Computed values

HSE06-D3(BJ)//r2SCAN+rVV10 gives the reaction Fe* + SiF4(g) → [1 Si in Fe's place, with 1 F adsorbed]* + FeF3(g) at a top Fe atom (originally bonded to 5 O) on bare α-Fe2O3(01-12) (1.35 nm² cell) (remark: not checked against measurements; a state may be metastable) a reaction energy ΔE of the surface conversion of 1.78 eV.
r2SCAN+rVV10 predicts that the reaction Ca* + Ga(CH3)3(g) → [1 Ga in Ca's place, with 1 CH3 adsorbed]* + Ca(CH3)2(g) at a top Ca atom (originally bonded to 5 O) on CaO (100) surface, no adsorbates (1.37 nm² cell) (remark: not checked against measurements) has a reaction energy ΔE of the surface conversion of 4.22 eV.